Computed values

Sr2LaSbO6 (P21/c); derived from the RPA on formation and cohesion (on r2SCAN's orbitals); formation energy per O atom by the RPA: -4.75 eV
alpha-LaB₃O₆; derived from the RPA on formation and cohesion (on r2SCAN's orbitals); formation energy per O atom by the RPA: -4.99 eV
Ca2 O3 Sr1 (P3̄m1, #164); derived from the RPA on formation and cohesion (on r2SCAN's orbitals); formation energy per O atom by the RPA: -6.29 eV